Within AM05, CsPbBr2Cl [P4/mmm] (-1% biaxial strain in the (110) plane) is found to have a lowest zone-center optical phonon frequency (negative if imaginary) of -50.03 cm^-1.

ordered Zr0.5Ti0.5N [P4/mmm] ([001] axis strained uniaxially by +1%) was studied in PET-OMat-S (machine-learned potential), where its lowest zone-center optical phonon frequency (negative if imaginary) equals 214.6 cm^-1.

Bi2LaO6Ru [R3] was studied in PET-OMat-S (machine-learned potential), where its lowest zone-center optical phonon frequency (negative if imaginary) equals 68.05 cm^-1.

AsSbSeTe2 [R3m] was studied in PET-MAD-S 1.6+D3(BJ) (machine-learned potential), where its lowest zone-center optical phonon frequency (negative if imaginary) equals 41.12 cm^-1.